First-principles data

At the LAK on r2SCAN geometries level, MgZnO₂ (Pmc21) with 6.25% of the Zn sites occupied by Si (1.3×10²¹ cm⁻³) (ordered alloy supercell, periodic charge-neutral doping, pristine r2SCAN lattice constants, SOC not included) (remark: the same calculation in HSE06 missed its lab check) shows a Burstein–Moss shift ΔE_BM (undoped host, rigid bands, same electron concentration) of 1.577 eV, an electron optical mass (pristine host, rigid-band model, same carrier concentration) of 0.596 m₀ and an unscreened ħω_p (undoped host, rigid bands, same electron concentration) of 2.47 eV.
At the optB88-vdW on rev-vdW-DF2 geometries level, an ordered monolayer of the alcohol C12H26O (R-OH → RO* + H*, R = dodecyl, H* on a surface anion) on uncoated RuO₂(110) substrate (areal density 5.1 nm⁻², 2-molecule supercell) (remark: this kind of calculation missed its lab check; r2SCAN+rVV10's magnetism here may be an artefact; such changes were mostly too negative; noisy by about 0.05 eV; protons moved, so the layer isn't quite the equation's product; without spin, though the layer may be magnetic) shows a change in work function after coating (Δφ) of -1.42 eV.
According to TASK on r2SCAN geometries, InGaZnO₄ (space group R3m) with 6.25% La substitution on the In sublattice (7.7×10²⁰ cm⁻³) (periodically doped crystal, Ga and Zn segregated by layer, neutral dopants, cell held at the pristine r2SCAN size and shape, no spin-orbit interaction) (remark: not checked against measurements) has a ΔE_VBM (doped minus undoped, host cores aligned) of 0.011 eV, a valence-band-edge spectral weight after doping of 98 %, a La share of the VB edge of 0.1 %, a host-core-aligned shift of the conduction band minimum (CBM) with doping of 0.090 eV, a retained spectral weight at the conduction band minimum (CBM) of 96 % and a fraction of the conduction band edge state on lanthanum of 0.2 %.
At the HSE06 (partly with r2SCAN force constants) + T-matrix and Boltzmann transport level, As on Zn's site in ZnInGaO4 (R3m) (ordered model, charge +1, no free-carrier scattering, 1e20 defects/cm³) (remark: the same calculation in r2SCAN missed its lab check on dopants that give free carriers; the defect's scattering is probably a little low; the real, disordered material conducts heat much less well) shows an average phonon-defect scattering rate at 0.5 THz due to force-constant changes only of 0.094 ns⁻¹ and an average phonon-defect scattering rate at 1 THz due to force-constant changes only of 2.4 ns⁻¹.
At the r2SCAN+rVV10 level, Ti_Mo in freestanding 1L MoS₂ (2H phase, biaxial strain ε = +4%) (remark: not checked against measurements) shows an E^f[D^0] with hcp Ti and bcc Mo as reservoirs of -1.00 eV.
According to optB86b-vdW on r2SCAN geometries, platinum diffusion via vacancies in MoC (molybdenum monocarbide) (P6̄m2, No. 187) (substitutional on the C site, paired with V_C) (remark: not checked against measurements; the host rearranges differently round the pair and the lone vacancy) has a solute–vacancy binding energy (positive = attractive) of 1.06 eV.
According to HSE06-D3(BJ), the band of the torsion of OH bonded to Si (one mode per cell) at the reacting site before the step O-HfCl3* + H2Se → O-HfCl2(SeH)* + HCl (earlier: HfCl4 binds at O-H and loses Cl as HCl) on α-cristobalite SiO₂(101) with a single-silanol density of 4.9 nm⁻² (slab model with a cell area of 1.6 nm²) (remark: such values missed their lab check in r2SCAN+rVV10) has a harmonic wavenumber of 510 1/cm.
According to ωB97M-V/SMD//B3LYP-D4, the fourth transition state in the aqueous cleavage of the Ge-O bond of Ge(OH)3-OGe(OH)3 (a cluster model of GeO2) by HF (1 further explicit water, etchant at 1 mol/L, associative path; at this point: Ge-O breaks) has a Wiberg bond index of the Ge–O bond to the leaving group of 0.11, an IAO atomic charge at the Ge centre of 1.82 e and a leaving-oxygen IAO charge of -0.84 e.
At the RPBE on r2SCAN geometries level, an Be atom dissolved interstitially in amorphous Ni₆₀Nb₄₀ (starting positions at the largest voids, after relaxation, mean over sites) (remark: not checked against measurements; a learned potential made the glass; other atoms move most in some hops) shows a transition-state solution energy for the easiest hop, relative to bulk beryllium of 0.70 eV.
According to r2SCAN on HSE06 geometries, an aluminum–silicon defect pair (Al_{Ge}–Si_{Ge}) in alpha-quartz germanium dioxide (charge +1, spin 1, about C1 symmetry, nucleus: Al with 4 O at 1.68 to 1.84 Å, part of the defect, 1.84 Å from the atom with the most spin) has a ²⁷Al quadrupolar coupling constant of -15.9 MHz and a spin density integrated over the atom's Voronoi cell of -0.022 electrons.
According to HSE06 ΔSCF on r2SCAN+rVV10 geometries, a B atom (in BF2; bonded to 2 F, and to Ge of the surface) of reacted BF3 (split into BF2 (on Ge) and F (on Si)) on p(2×2) asymmetric-dimer phase of clean Si₀.₅Ge₀.₅(100) (adsorbate coverage of 0.82 per nm²) (remark: its lab check passed, but had no case like this; one random arrangement of the alloy; other products may be lower; less sure, as electrons probably drifted into a level that the hole pulls down) has a B 1s binding energy (referenced to the vacuum level of the adsorbate-free surface, calibrated to one measured line) of 197.55 eV.
According to HSE06, a scandium–zirconium defect pair (Sc_{Hf}–Zr_{Hf}) in baddeleyite-type hafnium oxide (charge 0, spin 1/2, about C1 symmetry, nucleus: O with 2 Hf at 2.14 to 2.23 Å and 1 Sc at 2.19 Å, with the most spin) has an isotropic hyperfine interaction with the oxygen-17 nucleus of -44.5 MHz, an A_dip(¹⁷O) (A∥ = A_iso + 2A_dip) of -122 MHz, an oxygen-17 quadrupole coupling constant (QCC) of -14.5 MHz, an EFG asymmetry parameter η of 0.09, a spin density integrated over the atom's Voronoi cell of 0.827 electrons and an integrated s spin density inside the atomic PAW sphere of 0.012 electrons.